Calculated properties

With GGA-PBEsol, we obtain for a single H adatom on Re(0001) (remark: not checked against measurements) an adatom adsorption energy, E_ads = E(slab+atom) − E(slab) − E(atom) of -3.277 eV.
With RPBE, we obtain for Pt/Mo(110) (single adatom, 1.5% biaxial tensile strain) (remark: the same calculation in r2SCAN+rVV10 missed its lab check on metal adatoms) an adatom adsorption energy, E_ads = E(slab+atom) − E(slab) − E(atom) of -5.725 eV.
With r²SCAN+rVV10, we obtain for Y/RuAl(110) (single adatom, bare surface) (remark: this method missed its lab check on metal adatoms; the program warned about an electronic state; the slab's magnetism may be an artefact) an adatom adsorption energy, E_ads = E(slab+atom) − E(slab) − E(atom) of -5.827 eV.
Calculations on one W atom coadsorbed with 0.25 monolayer of I on Pt(111) with GGA-PBEsol (remark: the same calculation in r2SCAN+rVV10 missed its lab check on metal adatoms; the added element's arrangement is assumed) yield an adatom adsorption energy, E_ads = E(slab+atom) − E(slab) − E(atom) of -7.987 eV.
With r²SCAN+rVV10, we obtain for a single Ni adatom on Co(0001) under 3% of biaxial tension (remark: this method missed its lab check on metal adatoms) an adatom adsorption energy, E_ads = E(slab+atom) − E(slab) − E(atom) of -3.788 eV.
Calculations on Pt/Cu(111) (single adatom, 1.5% biaxial tensile strain) with RPBE (remark: the same calculation in r2SCAN+rVV10 missed its lab check on metal adatoms) yield an adatom adsorption energy, E_ads = E(slab+atom) − E(slab) − E(atom) of -3.841 eV.
Calculations on a single Na adatom on Pd(100) with r²SCAN+rVV10 (remark: this method missed its lab check on metal adatoms; the slab's magnetism may be an artefact) yield an adatom adsorption energy, E_ads = E(slab+atom) − E(slab) − E(atom) of -2.731 eV.
Calculations on a single Au adatom on Ti(0001) under 3% of biaxial tension with RPBE (remark: the same calculation in r2SCAN+rVV10 missed its lab check on metal adatoms) yield an adatom adsorption energy, E_ads = E(slab+atom) − E(slab) − E(atom) of -3.641 eV.
With r²SCAN+rVV10, we obtain for one chlorine atom adsorbed on the bare (0001) face of β-phase Si3N4 (remark: not checked against measurements; a lower site may have been missed; the adatom is metastable, as it's lower once it enters or rearranges the surface; the surface is metastable, as it has a lower form) an adatom adsorption energy, E_ads = E(slab+atom) − E(slab) − E(atom) of -3.300 eV.
With RPBE, we obtain for a single Al adatom on bare CoSi2(111), ending in a Si-Co-Si trilayer (remark: the same calculation in r2SCAN+rVV10 missed its lab check on metal adatoms) an adatom adsorption energy, E_ads = E(slab+atom) − E(slab) − E(atom) of -3.814 eV.
Calculations on a single Co adatom on Al(111) with 0.25 ML Ge substituted into the top layer with GGA-PBEsol (remark: the same calculation in r2SCAN+rVV10 missed its lab check on metal adatoms; the adatom is metastable, as it's lower once it enters or rearranges the surface; functionals disagree on its spin; the added element's arrangement is assumed) yield an adatom adsorption energy, E_ads = E(slab+atom) − E(slab) − E(atom) of -4.475 eV.
With HSE06+D3(BJ)//r²SCAN+rVV10, we obtain for a single Zn adatom on monolayer MoTe2 (remark: the same calculation in r2SCAN+rVV10 missed its lab check on metal adatoms) an adatom adsorption energy, E_ads = E(slab+atom) − E(slab) − E(atom) of -0.475 eV.
With r²SCAN+rVV10, we obtain for a single Ni adatom on bare GaAs(110) (remark: this method missed its lab check on metal adatoms; the adatom is metastable, as it's lower once it enters or rearranges the surface) an adatom adsorption energy, E_ads = E(slab+atom) − E(slab) − E(atom) of -2.601 eV.
Calculations on Ru single adatom on anatase TiO2 (101), no adsorbates with HSE06+D3(BJ)//r²SCAN+rVV10 (remark: the same calculation in r2SCAN+rVV10 missed its lab check on metal adatoms; it lies within the top layers, so is no ordinary adatom) yield an adatom adsorption energy, E_ads = E(slab+atom) − E(slab) − E(atom) of -2.511 eV.
Calculations on a single Pt adatom on monolayer 1T-ZrS2 with r²SCAN+rVV10 (remark: this method missed its lab check on metal adatoms) yield an adatom adsorption energy, E_ads = E(slab+atom) − E(slab) − E(atom) of -4.977 eV.
Calculations on one Na atom adsorbed on Si(111) with each topmost Si atom capped by a single Cl with GGA-PBEsol (remark: the same calculation in r2SCAN+rVV10 missed its lab check on metal adatoms) yield an adatom adsorption energy, E_ads = E(slab+atom) − E(slab) − E(atom) of -2.039 eV.
Calculations on an isolated Au adatom on Au(111) biaxially stretched by 3% with r²SCAN+rVV10 (remark: this method missed its lab check on metal adatoms) yield an adatom adsorption energy, E_ads = E(slab+atom) − E(slab) − E(atom) of -3.217 eV.
With r²SCAN+rVV10, we obtain for a single boron atom on the (110) face of tantalum (remark: not checked against measurements) an adatom adsorption energy, E_ads = E(slab+atom) − E(slab) − E(atom) of -6.666 eV.
With GGA-PBEsol, we obtain for a single Al adatom on Ir(111) under 3% of biaxial compression (remark: the same calculation in r2SCAN+rVV10 missed its lab check on metal adatoms) an adatom adsorption energy, E_ads = E(slab+atom) − E(slab) − E(atom) of -4.404 eV.
With GGA-PBEsol, we obtain for an isolated S adatom on single-layer WSe2 (remark: not checked against measurements) an adatom adsorption energy, E_ads = E(slab+atom) − E(slab) − E(atom) of -1.939 eV.
Calculations on one N adatom on bare α-quartz SiO2(0001) with a siloxane-closed (Si–O–Si) termination with HSE06+D3(BJ)//r²SCAN+rVV10 (remark: not checked against measurements; the adatom is metastable, as it's lower once it enters or rearranges the surface) yield an adatom adsorption energy, E_ads = E(slab+atom) − E(slab) − E(atom) of -0.079 eV.
With GGA-PBEsol, we obtain for a single gold atom on the (110) face of niobium (remark: the same calculation in r2SCAN+rVV10 missed its lab check on metal adatoms) an adatom adsorption energy, E_ads = E(slab+atom) − E(slab) − E(atom) of -4.323 eV.
With r²SCAN+rVV10, we obtain for a single Pt adatom on single-layer WS2 with its in-plane lattice constant expanded by 3% in both directions (remark: this method missed its lab check on metal adatoms) an adatom adsorption energy, E_ads = E(slab+atom) − E(slab) − E(atom) of -3.010 eV.
Calculations on a single silver atom on the (110) face of vanadium with RPBE (remark: the same calculation in r2SCAN+rVV10 missed its lab check on metal adatoms; the slab's magnetism may be an artefact) yield an adatom adsorption energy, E_ads = E(slab+atom) − E(slab) − E(atom) of -2.504 eV.
With rev-vdW-DF2, we obtain for a single O atom adsorbed on monolayer 1T-PtSe2 (remark: not checked against measurements) an adatom adsorption energy, E_ads = E(slab+atom) − E(slab) − E(atom) of -3.218 eV.
With r²SCAN+rVV10, we obtain for a single Mn adatom on Rh(100) (remark: this method missed its lab check on metal adatoms; the program warned about an electronic state) an adatom adsorption energy, E_ads = E(slab+atom) − E(slab) − E(atom) of -4.220 eV.
Calculations on a single Mn adatom on the uncovered wurtzite ZnO(10-10) surface with GGA-PBEsol (remark: the same calculation in r2SCAN+rVV10 missed its lab check on metal adatoms; the adatom is metastable, as it's lower once it enters or rearranges the surface) yield an adatom adsorption energy, E_ads = E(slab+atom) − E(slab) − E(atom) of -2.579 eV.
With r²SCAN+rVV10, we obtain for a single Cl adatom on monolayer h-BN (remark: not checked against measurements) an adatom adsorption energy, E_ads = E(slab+atom) − E(slab) − E(atom) of -0.640 eV.
Calculations on a single Ir adatom on graphene under 1.5% of biaxial tension with r²SCAN+rVV10 (remark: this method missed its lab check on metal adatoms) yield an adatom adsorption energy, E_ads = E(slab+atom) − E(slab) − E(atom) of -1.298 eV.
Calculations on Pd/ZrN(100) (single adatom, bare surface) with rev-vdW-DF2 (remark: the same calculation in r2SCAN+rVV10 missed its lab check on metal adatoms; the program warned about an electronic state) yield an adatom adsorption energy, E_ads = E(slab+atom) − E(slab) − E(atom) of -3.145 eV.
With GGA-PBEsol, we obtain for a single chlorine atom on the (0001) face of zirconium (remark: not checked against measurements) an adatom adsorption energy, E_ads = E(slab+atom) − E(slab) − E(atom) of -5.290 eV.
With GGA-PBEsol, we obtain for a single Na adatom on bare monoclinic ZrO2(-111) (remark: the same calculation in r2SCAN+rVV10 missed its lab check on metal adatoms) an adatom adsorption energy, E_ads = E(slab+atom) − E(slab) − E(atom) of -0.860 eV.